r2SCAN+rVV10 shifted to the HSE06 gap gives CsBaAs$_{3}$ in C2/m, monoclinic a theoretical absorption threshold measured from the band-gap energy of 0.14 eV, a direct absorption edge (α = 10 μm⁻¹) of 2.44 eV, an absorption coefficient at 589 nm from direct transitions of 5.9 per μm and a theoretical maximum power conversion efficiency of a 0.5 μm thick solar cell from direct absorption of 28.4 %.

r2SCAN gives CaMg$_{4}$Au$_{2}$ in P4$_{2}$/mnm, tetragonal a shortest Mg–Au bond length of 2.75 Å and a shortest Ca–Au bond length of 3.26 Å.

r2SCAN predicts that Li$_{3}$ScCd$_{4}$ in P4/mmm, tetragonal has an interband imaginary permittivity ε″ at 0.5 eV of 84, an interband imaginary permittivity ε″ at 0.75 eV of 35, an interband imaginary permittivity ε″ at 1 eV of 24, an interband imaginary permittivity ε″ at 1.25 eV of 21, an interband imaginary permittivity ε″ at 1.5 eV of 15 and an interband imaginary permittivity ε″ at 2 eV of 13.

r2SCAN shifted to the HSE06 gap predicts that Li2Ca3PuO6 in C2/m has a direct absorption edge (α = 1 μm⁻¹) of 3.65 eV, a theoretical absorption threshold measured from the band-gap energy of 0.00 eV, a direct absorption edge (α = 10 μm⁻¹) of 5.77 eV, an absorption coefficient at 589 nm from direct transitions of 0.00 per μm and a theoretical maximum power conversion efficiency of a 0.5 μm thick solar cell from direct absorption of 0.4 %.